| Crystal | Space group | System | measured | Theory | Remark | Result |
|---|---|---|---|---|---|---|
| GeO4Sn | #113 | - | - | PBE+D3(BJ) | - | calculated Eg^dir 0.965 eV |
| fcc Cu(001) | - | 19.6 Å thick | work function = 4.6 eV (single crystal, (001) face) | PBEsol | - | work function φ 4.66 eV |
| wurtzite MgO(10-10) | #186 | 17.2 Å thick | MgO (Fm-3m): ionisation energy = 6.7 eV (MIES) | r²SCAN | - | E_vac − E_VBM 5.67 eV |
| CaI6Mg2 | #12 | - | - | PBE+D3(BJ) | - | calculated Eg^dir 3.487 eV |
| Br2Pb | #64 | two-dimensional crystal, 4 layers thick | - | rev-vdW-DF2 | - | electron affinity χ 4.52 eV |
| rhombohedral Al4C3 | #166 | ε_biaxial = -1.5%, strain plane (0001) | unstrained Al4C3 (D7_1 type, R-3m): a = 3.33, c = 24.98 Å | PBEsol | - | a 3.289 angstrom; lattice parameter c 25.10 angstrom |
| AlGa2N3 | #186 | neutral interstitial lithium atom, 48-atom supercell, referenced to the pure elements | - | r²SCAN | doubtful: it includes the strain energy of another functional's geometry | defect formation enthalpy ΔHf 2.95 eV |
| InGaTe2 | R-3m | (11-20) surface, 6.3 Å film | - | PBE | - | work function φ 4.30 eV |
| 2H-AsIn(10-10) | - | 14.9 Å thick | AsIn (F-43m): surface energy = 0.43 J/m² (single crystal, (110) face, indentation) | vdW-DF-cx | doubtful: it includes the strain energy of another functional's geometry | surface energy γ 0.55 J m-2 |
| PdPtSi | #119 | - | - | MACE-MPA-0 (machine-learned potential) | doubtful | volume 15.6 Å3/atom |
| rammelsbergite (As2Ni) | #58 | (100) slab, 4.7 Å thick | - | LDA | - | work function φ 5.08 eV |
| Si2CGe | I-42d | P substituting for Ge, 1 in 8 | - | r²SCAN | - | a 4.977 angstrom; lattice parameter c 9.508 angstrom; mean dopant–neighbour distance over the 4 closest atoms 2.325 angstrom; volumetric strain based on volume per atom -1.190 % |